Simulation summary

crystal  symmetry  case  theory  theoretical band gap Eg [eV]  measured
Sc2AlN3  I4/mmm  -  GAM  0.28  -
CdGa2S4  P-42m  -  DFT (r2SCAN)  2.21  CdGa2S4 (I-4): band gap 3.54 eV (photoconductivity response)
cubic gallium(III) arsenide  -  +1% (110) biaxial strain  hybrid DFT (HSE06)  1.19  unstrained GaAs (cubic, F-43m): band gap 1.42 eV (direct)
W2TiMoSi4  Pm  -  hybrid DFT (HSE06)  0.00  -